Computed values

With r²SCAN, we obtain for a (110)-oriented ZrMn₄Al₈ surface (I4/mmm) (terminated by 2 Mn, with 2 Al beneath and, on the other side, terminated by 2 Al, with 2 Al and ZrMn₂ beneath) a mean surface energy of 1.81 J/m² and a mean tensile surface stress averaged over directions of 1.3 N/m.
Calculations on the (110) surface of MgZnSi2As4 (I-4) (ending in As over ZnSi, from the bulk band edges) with HSE yield an ionization energy of 5.63 eV.
Calculations on a (101̄0)-oriented NaBeAs surface (P6₃/mmc) (terminated by a half layer of Na, with BeAs beneath) with r²SCAN yield an outer atoms move out from slab middle (Na) of 0.27 Å.
With r2SCAN+rVV10, we obtain for Ge₃Te₄ (R3̄m) a layer strain when freed of -0.3 %, a layer spacing in the crystal of 13.69 Å and a shortest contact between layers of 3.96 Å.
With r²SCAN, we obtain for a (111)-oriented eta-Nb₃Cr₃C surface (terminated by 3 Cr, with 3 Nb beneath) a work function of 4.32 eV.
With r2SCAN+U, we obtain for Y₂VO₅ (C2/c) a volume of 14.0 Å³/atom.
With DD-RSH-CAM, we obtain for Cd vacancy in CdAlAsSe (R3m) a transition level above valence band (-1/-2) of 1.28 eV and a transition level below conduction band (-1/-2) of 1.06 eV.
Calculations on InAlSe₃ (Cmc2₁) with r2SCAN+rVV10 yield an energy above hull of 8 meV/atom, a cohesive energy of 3.74 eV/atom and a density of 4.90 g/cm³.